Calculated properties

Crystal, Symmetry, Theory, Remark, Result
Y₅NiSb₂, "Pnma, orthorhombic", r2SCAN+rVV10, -, net moment 0.14 μB per atom
Sc₅Pd₂Ga₅, "Immm, orthorhombic", DFT-r2SCAN, -, volume 18.3 Å³ per atom
Cs₄Cd₃F₁₀, "I4/mmm, tetragonal", DFT-r2SCAN, -, nearest neighbours (Cd–F) 2.21 Å; nearest neighbours (Cs–F) 2.98 Å
Cs₂MoO₂F₄, "Cmc2₁, orthorhombic", DFT-r2SCAN, -, hole mass (along a) 11 m_e; hole mass (along c) 20 m_e
LaMg₂Cu₂, "I4/mmm, tetragonal", DFT-r2SCAN, -, unscreened plasma energy of free electrons 5.40 eV; least unscreened plasma energy over polarisations 5.35 eV; lowest plasmon 11.11 eV; plasmonic quality −ε1/ε2 at 633 nm 0.91; sunlight absorbed by an opaque piece 29 %; daylight through a 10 nm film 35 %
Ni₉Al₂Si, "P4/mmm, tetragonal", DFT-r2SCAN, -, energy of formation -0.43 eV per atom
Sr₃FeMoO₇, "I4mm, tetragonal", r2SCAN+U shifted to the HSE06 gap, -, calculated onset above band gap 0.93 eV; onset of direct absorption at 10 per μm 2.91 eV; direct absorption at 589 nm 0.19 per μm; efficiency of an ideal solar cell 0.5 μm thick by direct absorption 9.6 %
Bi₂Cu₂ScO₄S₂, "I4/mmm, tetragonal", r2SCAN+rVV10, "metallic, and in good metals electrons carry most of the heat", bulk over shear modulus 1.82; longitudinal sound speed 4.57 km/s; transverse sound speed 2.57 km/s; mean sound speed 2.86 km/s; Debye temperature 345 K; minimum lattice thermal conductivity 0.89 W/(m K)
Ni₁₄PdCu, "Amm2, orthorhombic", DFT-r2SCAN, -, magnetisation 0.68 T; spin polarisation at Fermi level -75 %
MnAmOTe₂, "C2/m, monoclinic", DFT-HSE06, -, calculated band gap 0.00 eV
UH2Te, Pmmn, DFT-r2SCAN, -, mean Bader charge (U) 1.88 e; mean Bader charge (H) -0.55 e; mean Bader charge (Te) -0.79 e
BaCaRh2Si2, P4mm, r2SCAN+rVV10, -, plasma frequency 2.90 eV; rms Fermi velocity 4.08 ×10⁵ m/s; resistivity times mean free path 25.5 ×10⁻¹⁶ Ω m²; lowest plasma frequency 2.86 eV; highest plasma frequency 2.92 eV; resistivity times mean free path along best axis 24.8 ×10⁻¹⁶ Ω m²